First-principles data

Crystal	Symmetry	Theory	Smaller of the magnetic-ion shares of the valence and conduction band edge states in DMFT, taken as 0 when no gap exists or a wide band sets it [%]
Mo$_2$MgO$_4$	Fd$\bar{3}$m	PBEsol+DMFT at 600 K	0.00